Compound	Space group	Case	Functional	Result
(101̄1)-oriented Co₆V₇ surface	R3̄m	film 4.0 angstroms in thickness	DFT (r2SCAN)	E_surf 3.2 J m⁻²
Co2Ni7	P-31m	(11-20) surface, 8.5 Å film	DFT (LDA)	electronic DOS in a window of about ±0.2 eV centered on the Fermi energy 1.405 states/eV per atom; spin polarization near EF -73.85 %; maximum atom-resolved spin moment 1.719 μ_B